First-principles data

φ-AgIn2 (I4/mcm, #140), Cd(Ag) defect, Cd doping level: 12.5% / hybrid DFT (HSE06) / density of states within about 0.4 eV of the Fermi level: 0.345 states/eV per atom
monoclinic AuLa2Ni3Pd3 (Cm, #8) / MACE-MPA-0 (machine-learned potential) / highest zone-centre vibration of the computed cell: 191.7 cm⁻¹
tetragonal Pt4Rh4Ru (I4/mmm, #139), (100) surface, 16.3 Å thick film / DFT (r2SCAN) / surface energy: 2.36 J/m²
tetragonal AlSb2Ti5 (I4/mcm, #140), (101) surface, 4.6 Å thick film / BEEF-vdW / work function: 4.15 eV
K2CdO2 (Pbcn) / hybrid DFT (HSE06) / calculated smallest direct gap: 2.742 eV
tetragonal CCo4Fe2Ge2 (I4/mmm, #139), (101) surface, 8.3 Å thick film / DFT (r2SCAN) / net magnetic moment: 0.93 μB per atom
monoclinic Ag2CdSeSnTe3 (Cm, #8) / TASK / mean electron effective mass: 0.09 electron masses
orthorhombic C2HfSiZr3 (Cmcm, #63) / DFT (r2SCAN) / formation energy: -0.93 eV per atom
tetragonal MnSi2 (I4/mmm, #139), (001) surface, 11.0 Å thick film / hybrid DFT (HSE06) (remark: doubtful: it includes the strain energy of another functional's geometry) / surface energy: 1.70 J/m²
tetragonal CdHg4S2Se3 (I-4m2, #119), (100) surface, 8.5 Å thick film / DFT (LDA) (remark: doubtful: it includes the strain energy of another functional's geometry) / surface energy: 0.41 J/m²
Y2ScCu3 (P4/mmm), (101) surface, 12.7 Å film / DFT (r2SCAN) / density of states within about 0.2 eV of the Fermi level: 0.646 states/eV per atom
monoclinic Ca4GeSnTe6 (C2/m, #12) / revTPSS (remark: doubtful: it includes the strain energy of another functional's geometry) / formation energy: -1.20 eV per atom
monoclinic Co7Pt3 (C2/m, #12), (110) surface, 14.0 Å thick film / DFT (PBEsol) / net magnetic moment: 1.36 μB per atom
monoclinic Al2B3InN6 (Cm, #8) / DFT (r2SCAN) / lattice constant a: 12.07 Å / lattice constant b: 2.792 Å / lattice constant c: 6.825 Å
tetragonal Ag3La4Pd (P4/mmm, #123), (110) surface, 7.9 Å thick film / DFT (r2SCAN) / surface energy: 0.83 J/m²
orthorhombic Bi3O2SbSr8 (Amm2, #38) / MS-PBEl (remark: doubtful: it includes the strain energy of another functional's geometry) / formation energy: -1.50 eV per atom
Hf3Co2Ni4Si6 (C2/m), neutral Si-on-Co antisite, 45-atom cell, from the pure elements / SevenNet-0 (machine-learned potential) / formation energy: 1.31 eV
4Hb-TaSe2 (P63/mmc), V substituting for Ta (site 2 of 2), 6.25% V / SCAN+rVV10 / density of states within about 0.4 eV of the Fermi level: 0.450 states/eV per atom / spin polarisation near the Fermi level: 1.76 % / largest spin moment on one atom: 1.752 μB
monoclinic HfMoSe10Sn3 (Cm, #8) / vdW-DF-cx / density of states within about 0.4 eV of the Fermi level: 0.364 states/eV per atom
monoclinic HgSeTe4Zn4 (Cm, #8), (010) surface, 6.4 Å thick film / DFT (PBEsol) / calculated smallest direct gap: 1.593 eV
TaPt (P4/nmm), (110) surface, 7.1 Å film / MACE-MPA-0 (machine-learned potential) / surface energy: 1.78 J/m²
monoclinic Ga3In3N8Sc2 (Cm, #8), neutral Vac(Sc) defect (site 2 of 2), calculated in a cell of 32 atoms / DFT (r2SCAN) (remark: doubtful: the cell, or its vacuum, may be too small for this result) / net spin moment of the cell: 1 μB / largest spin moment on one atom: 0.670 μB
monoclinic BaO6Ta2 (C2/m, #12), (010) surface, 7.8 Å thick film / DFT (PBEsol) / surface energy: 0.75 J/m²
WSeTe, Ga substituting for W in a sheet, 12.5% Ga / DFT (r2SCAN) / density of states within about 0.4 eV of the Fermi level: 0.261 states/eV per atom